Simulation summary

With r2SCAN, we obtain for S diffusing interstitially in Pd (Fm-3m) (rate-limiting transition state for 3D diffusion, S adjacent to 4 Pd) (remark: run without spin, though r2SCAN would give the crystal moments) a d_min(S-Pd) of 2.08 Å, a distance between the S atom and the closest Pd site of the perfect lattice of 1.60 Å and a S hop length of 1.69 Å.